Simulation summary

Task: estimate the scalar-relativistic r2SCAN result for an isolated Y⁰–Ru⁰ atom pair (lowest-energy spin-unrestricted solution found).
Answer: mean-square total spin ⟨S²⟩ at a distance of 0.7 Å 0.76, mean-square total spin ⟨S²⟩ at a distance of 0.8 Å 0.76, mean-square total spin ⟨S²⟩ at a distance of 0.9 Å 0.76, mean-square total spin ⟨S²⟩ at a distance of 1 Å 0.75, mean-square total spin ⟨S²⟩ at a distance of 1.1 Å 0.75 and mean-square total spin ⟨S²⟩ at a distance of 1.2 Å 0.75

Q: What does scalar-relativistic r2SCAN give for an isolated Rb⁰–Os⁰ atom pair (lowest-energy spin-unrestricted solution found)?
A: The mean-square total spin ⟨S²⟩ at a distance of 2.4 Å is 3.80 and the mean-square total spin ⟨S²⟩ at a distance of 2.6 Å is 3.80.

Q: What does scalar-relativistic r2SCAN give for an isolated pair of neutral Mg and Ar atoms (lowest electronic state found, spin-unrestricted)?
A: The mean-square total spin ⟨S²⟩ at a distance of 0.4 Å is 1.00, the mean-square total spin ⟨S²⟩ at a distance of 0.45 Å is 2.34, the mean-square total spin ⟨S²⟩ at a distance of 0.5 Å is 2.00, the mean-square total spin ⟨S²⟩ at a distance of 0.6 Å is 2.00, the mean-square total spin ⟨S²⟩ at a distance of 0.7 Å is 0.00 and the mean-square total spin ⟨S²⟩ at a distance of 0.8 Å is 0.00.

Q: What does scalar-relativistic r2SCAN give for an isolated Ag⁰–Sn⁰ atom pair (lowest-energy spin-unrestricted solution found)?
A: The mean-square total spin ⟨S²⟩ at a distance of 0.8 Å is 0.75, the mean-square total spin ⟨S²⟩ at a distance of 0.9 Å is 0.76, the mean-square total spin ⟨S²⟩ at a distance of 1 Å is 0.76, the mean-square total spin ⟨S²⟩ at a distance of 1.1 Å is 0.76, the mean-square total spin ⟨S²⟩ at a distance of 1.2 Å is 3.76 and the mean-square total spin ⟨S²⟩ at a distance of 1.3 Å is 3.76.